Calculated properties

We ran r2SCAN meta-GGA on orthorhombic K2Li4AsSb (space group Pmm2) and found that its min. optical phonon freq. at Γ (imag. as negative) is 65.99 1/cm.

We ran rVV10 on CaGe3S4 (space group Pm) (+1.2% biaxial strain in the (010) plane) and found that its min. optical phonon freq. at Γ (imag. as negative) is 37.17 1/cm.

When tetragonal LaIrGa3 (space group I4mm) is calculated with DFT (PBEsol), the min. optical phonon freq. at Γ (imag. as negative) is 61.80 1/cm, the ρ_ab (phonon-limited, 300 K) is 28.31 μΩ-cm, the phonon resistivity ρ_ph parallel to c at room temperature is 54.75 μΩ-cm, the λ_e-ph is 0.721 and the electronic mean free path at room temperature is 4.269 nm.

We ran SG4 on Cu3C (space group P6322) and found that its min. optical phonon freq. at Γ (imag. as negative) is 85.41 1/cm.

We ran DFT (PBEsol) on monoclinic Nb10CoRh (space group C2/m) (-3% biaxial strain in the (100) plane) and found that its min. optical phonon freq. at Γ (imag. as negative) is 68.62 1/cm.

When ScAlF6 (space group Fm-3m) (on the lattice of YAlF6) is calculated with DFT (PBEsol), the min. optical phonon freq. at Γ (imag. as negative) is 116.7 1/cm, the mean high-frequency relative permittivity is 2.084, the directionally averaged long-wavelength refractive index is 1.444 and the optical birefringence (extraordinary minus ordinary) is 0.000.

We ran DFT (PBEsol) on monoclinic CuAgB2S2Se2 (space group C2) (-0.8% biaxial strain in the (010) plane) and found that its min. optical phonon freq. at Γ (imag. as negative) is 38.68 1/cm, its mean high-frequency relative permittivity is 9.296 and its directionally averaged long-wavelength refractive index is 3.049.

When tetragonal CaHgZn2Te4 (space group I-4) is calculated with DFT (PBEsol), the min. optical phonon freq. at Γ (imag. as negative) is 27.71 1/cm.

When trigonal Rh2In3 (space group P-3m1) (at 4 GPa) is calculated with HSE06 hybrid DFT, the min. optical phonon freq. at Γ (imag. as negative) is 111.2 1/cm.

When ScNbFe4 (space group F-43m) is calculated with PET-OMat-S (machine-learned potential), the min. optical phonon freq. at Γ (imag. as negative) is 139.3 1/cm.

When ZrPd3Au2 (space group Cmmm) (-1% biaxial strain in the (001) plane) is calculated with MACE-MPA-0 (machine-learned potential), the min. optical phonon freq. at Γ (imag. as negative) is 84.94 1/cm.

We ran DFT (PBEsol) on CaAgRhH6 (space group F-43m) (+1.5% uniaxial strain along [001], other dimensions held) and found that its min. optical phonon freq. at Γ (imag. as negative) is -157.9 1/cm, its mean high-frequency relative permittivity is 5.893, its directionally averaged long-wavelength refractive index is 2.428 and its optical birefringence (extraordinary minus ordinary) is 0.007.